Computed values

Crystal	Space group	System	Theory	Result
monoclinic HfO2	P21/c	interstitial H next to interstitial O, charge +1, at a 3-fold site of O, C1 symmetry	HSE06 at r2SCAN's lattice	hydrogen–oxygen bond distance in the defect center 0.972 Å; H···O distance from the defect H atom to the nearest acceptor it points toward 1.865 Å; d(O–O) at the defect 1.457 Å
InGaZnO4	No. 10	vacancy–H complex (V_Ga–H_i), Ga/Zn row ordering, q = -2, point group Cs	RPBE at r2SCAN's lattice	hydrogen–oxygen bond distance in the defect center 0.993 Å; H···O distance from the defect H atom to the nearest acceptor it points toward 1.948 Å
ZnO	-	Ag–H complex (Ag_Zn–H_i), charge state 0, Cs symmetry	RPBE at r2SCAN's lattice	hydrogen–oxygen bond distance in the defect center 0.987 Å
alpha-quartz SiO2	P3221	Zr on Si's site next to interstitial H, charge +1, C1 symmetry	r²SCAN	hydrogen–oxygen bond distance in the defect center 0.991 Å; H···O distance from the defect H atom to the nearest acceptor it points toward 1.939 Å; total spin moment m_spin 0 μB
corundum (Al2O3)	-	Mg–H complex (Mg_Al–H_i), charge state +2, C1 symmetry	HSE06 at r2SCAN's lattice	hydrogen–oxygen bond distance in the defect center 0.991 Å; H···O distance from the defect H atom to the nearest acceptor it points toward 1.698 Å